| Formula | Symmetry | Theory | Result |
|---|---|---|---|
| Fe21Al2B6 | Fm-3m | G₀W₀@PBEsol | electron lifetime at 2 eV (G0W0 on PBEsol) 2.9 fs; hot-electron inelastic scattering length at 2 eV by G0W0 starting from PBEsol 0.5 nm; hot-electron inelastic scattering length at 5 eV by G0W0 starting from PBEsol 0.3 nm; PBEsol+G0W0 quasiparticle lifetime of holes 2 eV below the Fermi level 2.9 fs; hole IMFP at 2 eV from PBEsol-based G0W0 0.2 nm; PBEsol-based G₀W₀ electron inelastic mean free path ratio (majority over minority spin) at 2 eV 7.7 |
| Y2TeSe2 | Immm | r2SCAN meta-GGA | elastic shear modulus 24 GPa; Young's modulus E 60 GPa |
| ZnInGaTe4 | I-4 | r2SCAN with the gap of HSE06, with independent particles | imaginary part of the film's refractive index at 193 nm 2.22; film n at 193 nm 1.67 |
| In3Te2Se2 | C2/m | G₀W₀@r2SCAN | hot-electron lifetime at 2 eV (G0W0) 5.5 fs; hot-electron inelastic mean free path at 2 eV calculated with G0W0 2.3 nm; hot-electron inelastic mean free path at 5 eV calculated with G0W0 1.7 nm; hot-hole lifetime at 2 eV (G0W0) 7.3 fs; inelastic mean free path (IMFP) of 2 eV holes from G₀W₀ 3.5 nm |